Relaxed structures from a DFT study of C on O's site next to F on O's site in HfO2 (Pca21); at a 3-fold site of O

They can include metastable forms, forms that only their symmetry keeps from distorting, and reference structures, such as a clean host or a free molecule. Many lattices were held, and may come from another functional. Learned potentials proposed many of the starting structures, and made any amorphous part.

A supercell with the defect (1 C, 1 F, 32 Hf and 62 O atoms, charge +1), relaxed in r2SCAN:
96
Lattice="10.4922 0 0 0 5.0301 10.1176 5.2461 -10.0602 0" pbc="T T T"
Hf 5.415 -8.889 0.022
Hf 10.642 -8.887 -0.001
Hf 13.31 -6.198 0.014
Hf 5.433 -3.857 0.039
Hf 2.794 -1.192 0.035
O 1.425 -0.155 1.237
O 6.645 -0.194 1.25
O 6.68 -5.235 1.288
O 11.897 -5.22 1.252
O 4.039 -4.825 1.284
O 9.299 -4.841 1.255
O 4.037 0.184 1.27
O 9.25 0.199 1.253
O 8.58 -2.174 1.666
O 5.941 -7.875 1.825
O 11.199 -7.898 1.804
O 8.586 -7.229 1.781
O 13.835 -7.159 1.838
O 11.225 -2.828 1.755
O 3.343 -2.173 1.843
O 5.998 -2.871 1.865
Hf 10.319 -6.219 2.521
Hf 7.812 -3.855 2.496
Hf 12.919 -3.866 2.522
Hf 5.091 -1.181 2.512
Hf 10.233 -1.219 2.542
Hf 2.447 1.153 2.513
Hf 7.688 1.212 2.474
Hf 5.107 -6.164 2.557
O 11.719 -5.259 3.779
O 6.465 -5.059 3.82
O 9.076 -4.983 3.77
O 3.807 -4.815 3.81
O 1.194 -0.226 3.8
O 6.472 -0.172 3.773
O 3.835 0.172 3.796
O 9.135 0.359 3.763
O 7.16 -7.876 4.312
O 7.775 -2.755 4.299
O 12.333 -2.841 4.339
C 9.356 -2.374 4.285
O 9.789 -7.23 4.355
O 15.084 -7.118 4.399
O 4.637 -2.173 4.361
O 7.179 2.132 4.363
Hf 2.8 -1.178 5.049
Hf 8.042 -0.852 5.017
Hf 10.698 1.199 5.045
Hf 8.031 -6.212 5.064
Hf 13.264 -6.221 5.052
Hf 5.321 -3.909 5.123
Hf 10.652 -3.918 5.063
Hf 5.391 1.177 5.076
O 6.598 -5.267 6.325
O 9.213 -4.804 6.343
O 14.483 -4.844 6.327
O 11.927 -0.196 6.318
O 4.026 0.181 6.332
O 9.298 0.18 6.334
O 11.887 -5.259 6.35
O 6.628 -0.173 6.384
O 6.01 -2.853 6.819
O 11.149 -2.867 6.893
O 3.344 -2.194 6.852
O 0.713 2.138 6.882
O 5.926 2.168 6.89
O 3.325 2.872 6.873
O 8.561 2.851 6.87
F 8.496 -2.103 7.046
Hf 10.311 -6.203 7.606
Hf 15.543 -6.243 7.58
Hf 7.631 -3.966 7.626
Hf 12.915 -3.853 7.6
Hf 5.08 -1.176 7.602
Hf 10.402 -1.133 7.616
Hf 2.48 1.174 7.592
Hf 7.675 1.199 7.643
O 6.457 -5.233 8.837
O 14.336 -4.823 8.831
O 11.732 -0.188 8.847
O 9.095 0.185 8.846
O 11.69 -5.202 8.853
O 9.066 -4.854 8.871
O 6.464 -0.196 8.886
O 3.856 0.191 8.862
O 7.155 -2.869 9.377
O 12.417 -2.855 9.415
O 4.548 -2.17 9.401
O 9.797 -2.164 9.378
O 1.936 2.16 9.395
O 7.155 2.178 9.402
O 4.558 2.864 9.429
O 9.786 2.861 9.36
Hf 8.041 -1.188 10.114
Hf 10.671 1.193 10.109
Hf 8.033 3.892 10.081

A supercell with the defect (1 C, 1 F, 32 Hf and 62 O atoms, charge +1), relaxed in HSE06:
96
Lattice="10.4922 0 0 0 5.0301 10.1176 5.2461 -10.0602 0" pbc="T T T"
Hf 5.414 -8.886 0.034
Hf 10.641 -8.881 0.009
Hf 8.04 -6.224 0
Hf 13.311 -6.2 0.021
Hf 5.432 -3.853 0.046
Hf 10.671 -3.831 0.002
Hf 2.797 -1.196 0.043
O 1.447 -0.134 1.232
O 6.69 -5.228 1.288
O 11.911 -5.207 1.257
O 9.31 -4.851 1.259
O 4.052 -4.834 1.289
O 6.659 -0.181 1.257
O 4.054 0.172 1.275
O 9.263 0.186 1.261
O 11.236 -2.814 1.745
O 8.594 -2.188 1.653
O 5.95 -7.863 1.814
O 11.21 -7.885 1.793
O 8.596 -7.24 1.766
O 13.846 -7.171 1.823
O 3.355 -2.184 1.831
O 6.009 -2.858 1.85
Hf 10.317 -6.222 2.533
Hf 7.816 -3.858 2.494
Hf 12.919 -3.86 2.531
Hf 5.094 -1.186 2.52
Hf 2.451 1.157 2.518
Hf 7.69 1.218 2.481
Hf 5.107 -6.166 2.564
Hf 10.231 -1.23 2.558
O 11.702 -5.243 3.786
O 6.447 -5.039 3.82
O 9.057 -4.997 3.77
O 3.79 -4.827 3.816
O 1.186 -0.211 3.801
O 6.468 -0.168 3.784
O 3.826 0.161 3.8
O 9.123 0.354 3.771
O 7.148 -7.862 4.3
O 9.778 -7.244 4.343
O 12.323 -2.826 4.326
O 7.801 -2.739 4.274
C 9.339 -2.387 4.268
O 4.628 -2.187 4.348
O 7.166 2.147 4.347
O 15.072 -7.125 4.387
Hf 8.047 -0.853 5.021
Hf 10.697 1.205 5.049
Hf 8.029 -6.216 5.072
Hf 13.256 -6.226 5.061
Hf 5.303 -3.914 5.134
Hf 10.649 -3.903 5.072
Hf 2.798 -1.178 5.057
Hf 5.392 1.181 5.085
O 6.6 -5.261 6.327
O 14.485 -4.859 6.335
O 9.219 -4.813 6.347
O 11.939 -0.186 6.323
O 4.038 0.169 6.336
O 9.312 0.165 6.334
O 11.893 -5.249 6.358
O 6.642 -0.16 6.388
O 6.015 -2.846 6.802
O 3.353 -2.208 6.838
O 11.158 -2.854 6.881
O 0.721 2.148 6.871
O 5.934 2.182 6.877
O 8.569 2.836 6.857
O 3.334 2.862 6.862
F 8.504 -2.119 7.038
Hf 15.541 -6.25 7.587
Hf 10.31 -6.204 7.612
Hf 7.624 -3.968 7.634
Hf 12.913 -3.85 7.61
Hf 5.082 -1.181 7.608
Hf 10.405 -1.132 7.626
Hf 2.48 1.178 7.6
Hf 7.674 1.203 7.652
O 6.44 -5.22 8.837
O 14.32 -4.836 8.838
O 9.083 0.175 8.849
O 11.675 -5.19 8.86
O 9.052 -4.864 8.875
O 6.45 -0.185 8.888
O 11.72 -0.175 8.852
O 3.843 0.178 8.864
O 9.776 2.848 9.347
O 7.143 -2.857 9.364
O 12.407 -2.842 9.403
O 4.539 -2.181 9.388
O 9.79 -2.172 9.369
O 1.926 2.173 9.383
O 7.145 2.189 9.392
O 4.549 2.851 9.415
Hf 8.032 3.889 10.092

A supercell with the defect (1 C, 1 F, 32 Hf and 62 O atoms, charge +1), relaxed in PBEsol:
96
Lattice="10.4922 0 0 0 5.0301 10.1176 5.2461 -10.0602 0" pbc="T T T"
Hf 5.417 -8.893 0.024
Hf 13.312 -6.198 0.013
Hf 5.434 -3.855 0.039
Hf 2.795 -1.19 0.033
O 1.426 -0.153 1.24
O 6.68 -5.236 1.292
O 11.895 -5.223 1.255
O 4.038 -4.824 1.29
O 9.299 -4.839 1.258
O 6.643 -0.195 1.252
O 4.037 0.186 1.275
O 9.25 0.195 1.261
O 8.574 -2.169 1.665
O 5.942 -7.875 1.824
O 11.201 -7.899 1.802
O 8.588 -7.228 1.777
O 13.838 -7.159 1.837
O 11.224 -2.83 1.754
O 3.343 -2.173 1.84
O 5.998 -2.873 1.863
Hf 10.318 -6.217 2.52
Hf 7.815 -3.855 2.495
Hf 12.917 -3.867 2.518
Hf 5.09 -1.182 2.509
Hf 2.447 1.152 2.51
Hf 7.688 1.211 2.471
Hf 5.108 -6.162 2.557
Hf 10.224 -1.23 2.555
O 11.722 -5.261 3.782
O 6.466 -5.056 3.825
O 9.078 -4.981 3.776
O 3.806 -4.812 3.815
O 1.199 -0.226 3.804
O 6.474 -0.173 3.775
O 3.838 0.175 3.801
O 9.142 0.362 3.767
O 7.161 -7.874 4.309
O 7.784 -2.752 4.3
O 12.326 -2.836 4.331
C 9.321 -2.394 4.269
O 9.788 -7.228 4.353
O 15.085 -7.114 4.399
O 4.633 -2.171 4.359
O 7.182 2.127 4.362
Hf 13.264 -6.222 5.049
Hf 2.803 -1.175 5.046
Hf 8.045 -0.838 5.017
Hf 10.704 1.201 5.044
Hf 8.032 -6.209 5.063
Hf 5.316 -3.911 5.126
Hf 10.656 -3.912 5.056
Hf 5.392 1.177 5.074
O 6.593 -5.269 6.329
O 9.212 -4.799 6.346
O 14.478 -4.844 6.332
O 11.927 -0.195 6.321
O 4.025 0.182 6.337
O 9.298 0.185 6.339
O 11.884 -5.26 6.353
O 6.625 -0.175 6.389
O 6.006 -2.856 6.819
O 3.344 -2.193 6.849
O 11.151 -2.866 6.886
O 0.714 2.137 6.882
O 5.926 2.169 6.886
O 3.325 2.876 6.871
O 8.56 2.853 6.87
F 8.495 -2.103 7.039
Hf 10.309 -6.199 7.602
Hf 15.541 -6.242 7.578
Hf 7.628 -3.967 7.624
Hf 12.912 -3.853 7.598
Hf 5.078 -1.176 7.603
Hf 10.402 -1.131 7.614
Hf 2.48 1.174 7.592
Hf 7.672 1.2 7.642
O 6.459 -5.236 8.842
O 14.34 -4.818 8.835
O 9.096 0.186 8.85
O 11.691 -5.202 8.856
O 9.068 -4.851 8.876
O 6.464 -0.195 8.89
O 11.734 -0.189 8.851
O 3.857 0.192 8.867
O 7.154 -2.869 9.374
O 12.415 -2.856 9.413
O 4.548 -2.169 9.402
O 9.797 -2.162 9.373
O 1.936 2.159 9.394
O 7.155 2.178 9.402
O 4.558 2.866 9.425
O 9.784 2.863 9.359
Hf 10.642 -3.857 10.115
Hf 8.041 -1.187 10.112
Hf 10.672 1.193 10.106
Hf 8.034 3.896 10.078

A supercell with the defect (1 C, 1 F, 32 Hf and 62 O atoms, charge +1), relaxed in RPBE:
96
Lattice="10.4922 0 0 0 5.0301 10.1176 5.2461 -10.0602 0" pbc="T T T"
Hf 5.418 -8.896 0.014
Hf 13.313 -6.197 0.005
Hf 5.435 -3.859 0.03
Hf 2.794 -1.188 0.025
O 11.88 -5.239 1.243
O 9.285 -4.828 1.247
O 1.4 -0.18 1.24
O 6.628 -0.212 1.237
O 9.234 0.211 1.247
O 6.668 -5.246 1.285
O 4.024 -4.81 1.277
O 4.018 0.201 1.262
O 8.555 -2.152 1.68
O 5.925 -7.892 1.843
O 11.183 -7.919 1.821
O 8.571 -7.213 1.802
O 11.204 -2.853 1.775
O 13.82 -7.139 1.862
O 5.979 -2.892 1.89
O 3.323 -2.154 1.863
Hf 10.321 -6.216 2.507
Hf 12.918 -3.87 2.509
Hf 7.811 -3.85 2.495
Hf 5.088 -1.179 2.498
Hf 10.225 -1.225 2.543
Hf 2.442 1.146 2.503
Hf 7.688 1.208 2.462
Hf 5.109 -6.159 2.55
O 11.739 -5.275 3.769
O 6.488 -5.08 3.818
O 9.097 -4.965 3.766
O 3.827 -4.794 3.802
O 1.205 -0.246 3.799
O 6.481 -0.18 3.756
O 3.849 0.19 3.789
O 9.157 0.37 3.753
O 7.182 -7.897 4.33
O 7.759 -2.774 4.338
C 9.338 -2.375 4.294
O 9.81 -7.206 4.377
O 15.105 -7.098 4.42
O 12.341 -2.853 4.35
O 4.652 -2.147 4.381
O 7.203 2.108 4.387
Hf 13.269 -6.216 5.04
Hf 10.652 -3.916 5.046
Hf 2.804 -1.175 5.037
Hf 8.042 -0.838 5.005
Hf 10.704 1.199 5.04
Hf 8.036 -6.207 5.053
Hf 5.338 -3.901 5.108
Hf 5.392 1.175 5.064
O 6.59 -5.277 6.319
O 11.875 -5.272 6.338
O 9.204 -4.789 6.335
O 14.475 -4.821 6.315
O 11.913 -0.208 6.311
O 4.011 0.198 6.326
O 9.284 0.202 6.332
O 6.611 -0.191 6.375
O 5.997 -2.867 6.839
O 11.135 -2.882 6.904
O 3.328 -2.172 6.871
O 0.7 2.121 6.905
O 5.911 2.149 6.909
O 3.307 2.894 6.893
O 8.544 2.876 6.89
F 8.48 -2.084 7.063
Hf 10.312 -6.199 7.593
Hf 15.544 -6.236 7.568
Hf 7.635 -3.969 7.616
Hf 12.915 -3.854 7.586
Hf 5.077 -1.173 7.595
Hf 10.404 -1.13 7.603
Hf 2.482 1.173 7.585
Hf 7.675 1.196 7.631
O 6.478 -5.254 8.835
O 11.708 -5.216 8.841
O 14.359 -4.802 8.821
O 11.752 -0.207 8.84
O 9.112 0.201 8.84
O 9.086 -4.837 8.864
O 6.481 -0.212 8.879
O 3.875 0.207 8.858
O 7.172 -2.89 9.399
O 12.434 -2.877 9.434
O 4.565 -2.153 9.421
O 9.815 -2.145 9.395
O 1.955 2.138 9.419
O 7.173 2.159 9.419
O 4.575 2.884 9.45
O 9.803 2.882 9.377
Hf 10.644 -3.861 10.105
Hf 8.043 -1.185 10.108
Hf 10.671 1.188 10.096
Hf 8.036 3.897 10.064
